r²SCAN+rVV10 run on monoclinic CrMoSe4 (Pm), (10-2)-oriented surface (remark: may be polar) finished: surface formation energy = 0.6 J/m2
r²SCAN+U run on monoclinic Ca3WO6 (Pc) finished: G = 62 GPa, modulus of elasticity = 160 GPa
r2SCAN meta-GGA run on tetragonal AgP3 (I-42d) finished: V/N = 19 Å³ per atom
Boltzmann equation in r²SCAN run on Sr2Fe2O5 (Pbam), temperature: 300 finished: mode-averaged phonon linewidth normalized by frequency at 300 K with the r2SCAN meta-GGA = 2.8 %, off-diagonal share of the lattice thermal conductivity at 300 K from r2SCAN Boltzmann transport = 12.30 %
r²SCAN+rVV10 run on monoclinic Hg13Cd2As8Cl12 (P2_1/c) finished: volumetric mass density = 7.08 g/cm³, signed distance to the hull of all other phases (positive above) = -29 meV/atom, E_coh per atom = 2.13 eV per atom
r2SCAN meta-GGA run on CaPt4Sn12 (Im-3), (310) surface finished: surface formation energy = 0.8 J/m2
r²SCAN+U run on FeTiTaO6 (P42nm) finished: V/N = 11 Å³ per atom
r2SCAN meta-GGA run on Fe5Al2Si6 (I-4) finished: volumetric mass density = 5.35 g/cm³, E_coh per atom = 4.67 eV per atom
DFT (PBEsol) run on Co4Ni4Pd (I4/mmm) finished: ρel-ph (T = 300 K, lowest-resistivity direction) = 2.31 μΩ·cm, average phonon-limited current spin polarization = 95 %, magnitude of the average transport spin polarization (electron–phonon scattering only) = 95 %, largest phonon-limited transport spin polarisation along any direction = 96 %
r2SCAN meta-GGA run on hexagonal Cu2Si (P6_3/mmc) finished: E_f = 0.1 eV per atom
r²SCAN+rVV10 run on rhombohedral MgCdZn2Te4 (R3m) finished: calculated direct gap Eg^dir = 1.41 eV
r2SCAN meta-GGA run on monoclinic Sc3HfN4 (C2/m) finished: E_f = -2.2 eV per atom
DFT (PBEsol) run on cubic Sc3CuO (Pm-3m) finished: G = 69 GPa, modulus of elasticity = 171 GPa
r2SCAN meta-GGA run on CsBaBi (P4/nmm) finished: E_f = -0.9 eV per atom
phonons at Γ and the response to a field (r²SCAN+rVV10) run on CdZnSb2 (Pca21), temperature: 600, bands: hse06, carriers: holes, doping: 19 finished: static dielectric constant εs (AMSET input) = 30.5, effective polar-optical-phonon (POP) energy = 9 meV
DFT (PBEsol) run on rhombohedral YScZr2N4 (R-3m) finished: logarithmic average phonon frequency ω_log = 40.2 meV, clean-limit London penetration depth = 37 nm, coherence length ξ of the defect-free superconductor = 734 nm, relative width of the superconducting gap distribution on the Fermi surface = 39 %, electron–phonon coupling constant times mean square phonon energy = 929 meV²